Calculated properties

Compound, Space group, Case, Theory, Remark, Substitution energy E_sub [eV]
hexagonal IrLa, P6₃/mmc, "point defect Ba_La, 1 in 16", HSE06, -, 1.88
hexagonal Zn₃PrP₃, P6₃/mmc, "point defect Ga_Zn (3-fold site), 1 in 18", SevenNet-0 (machine-learned potential), -, -0.24
cubic CuPt₇, Fm-3m, "point defect Ti_Pt (next to 2 Cu and 10 Pt), 1 in 28", PBEsol, -, -3.34
monoclinic In₄Cu₃Ni₅, P2/m, "point defect Al_In (next to 3 Cu and 7 Ni), 1 in 8", r²SCAN+rVV10, -, -1.07
MgZnO2, P2/m, "N substituting for O (next to 4 Mg and 2 Zn), 1 in 16", r²SCAN+D3(BJ), -, 5.48
tetragonal CsSrCl₃ (cesium strontium chloride), P4/mbm, "point defect Se_Cl (2-fold site), 1 in 18", r2SCAN, -, 3.25
orthorhombic ordered Cd₀.₅Zn₀.₅O, Cmmm, "point defect Sb_Cd, 1 in 8", r2SCAN, doubtful, 0.79
tetragonal BiY₂O₂, I4/mmm, "point defect Hf_Bi, 1 in 5", vdW-DF, doubtful: it includes the strain energy of another functional's geometry, 2.74
tetragonal HgZr, P4/mmm, "point defect Ti_Zr, 1 in 16", r2SCAN, "doubtful: the cells may be in different spin or electronic states, so their differences needn't come from the stated change", 0.05
monoclinic CdCu₂GeS₃Te, Cm, "point defect As_S (site 1 of 2), 1 in 12", PBEsol, -, 1.32
body-centered cubic niobium metal, -, "point defect Pt_Nb, 1 in 32", SevenNet-l3i5 (machine-learned potential), -, -1.35
Ba3Fe2AlO9, P-3m1, "Sr substituting for Ba (site 2 of 2), 1 in 9", SCAN+rVV10, doubtful: it includes the strain energy of another functional's geometry, -0.51
Nb3V2C2N3, P3m1, "Zr substituting for Nb (site 1 of 3), 1 in 12", BEEF-vdW, doubtful: it includes the strain energy of another functional's geometry, 0.48
monoclinic FeNaS₂O₈, C2/m, "point defect Ru_Fe, 1 in 4", MS-PBEl, not the ground state; doubtful: it includes the strain energy of another functional's geometry, 1.94
langasite-type Ba₃Ga₃Si₂NbO₁₄, -, "point defect Al_Si, 1 in 4", r2SCAN, -, 3.04
tetragonal Al₂Ga₂AsSb₃, P-4m2, "point defect In_Ga, 1 in 8", r2SCAN, -, 0.04
cubic Cu₃AsS₄, P-43m, "point defect Pb_As, 1 in 4", HSE06, doubtful: it includes the strain energy of another functional's geometry, 0.00
rhombohedral PdPt₆La₂B, R-3m, "point defect Y_La, 1 in 8", PBEsol, -, 0.14
monoclinic Bi₂GeO₅, Cm, "point defect N_O (site 3 of 4), 1 in 20", PBEsol, -, 4.75
trigonal ZnS (zinc(II) sulfide), P3m1, "point defect I_S (site 6 of 8), 1 in 24", MACE-MPA-0 (machine-learned potential), -, 1.11
B2 AuSc, -, "point defect Y_Sc, 1 in 16", r²SCAN+SOC, doubtful: it includes the strain energy of another functional's geometry, 0.02
orthorhombic Al₂TiO₅ (aluminium titanate), Cmc2₁, "point defect Si_Al (site 1 of 2), 1 in 12", AM05, doubtful: it includes the strain energy of another functional's geometry, 2.01
Ag3AuSe2, I4132, "Mg substituting for Au, 1 in 4", mBEEF, doubtful: it includes the strain energy of another functional's geometry, -0.56
Ni3Si, Pm-3m, "Nb substituting for Si, 1 in 8", HSE06, doubtful: it includes the strain energy of another functional's geometry, 0.87
B2 AlPd, -, "point defect Li_Al, 1 in 16", PBEsol, doubtful, 0.03
tetragonal In₄AgZr₅, P4/mmm, "point defect Ge_In (site 1 of 2), 1 in 16", SevenNet-0 (machine-learned potential), -, -0.55
K2PbZrTe4, P2/m, "Lu substituting for Zr, 1 in 4", r²SCAN+rVV10, doubtful, -0.77
tetragonal Sn₄Cu₃AgNi₈, P4/mmm, "point defect As_Sn (next to 4 Ag, 2 Cu and 8 Ni), 1 in 8", r²SCAN+SOC, doubtful: it includes the strain energy of another functional's geometry, 0.23
rhombohedral MoZrTi₂C₄, R3m, "point defect Lu_Zr, 1 in 4", r2SCAN, -, 0.76
tetragonal Ag₃PdLa₄, P4/mmm, "point defect Au_Ag (14-fold site), 1 in 12", PBEsol, -, -1.07
monoclinic NbAs₂ (niobium diarsenide), C2/m, "point defect Ga_As (8-fold site), 1 in 24", BEEF-vdW, doubtful: it includes the strain energy of another functional's geometry, 1.42
trigonal SnB₂O₃F₂, P31m, "point defect Ge_Sn, 1 in 8", HSE06, doubtful: it includes the strain energy of another functional's geometry, 0.62